Compound, Space group, System, Theory, Dangling-bond density of the as-cut surface [per nm²], Longitudinal modulus along the plane normal [GPa]
RuO2, #136, "mode I cleavage on (100), rutile-type structure, cut between atomic planes 0.50 Å apart, with O outermost on both sides", r2SCAN, 14.4, 325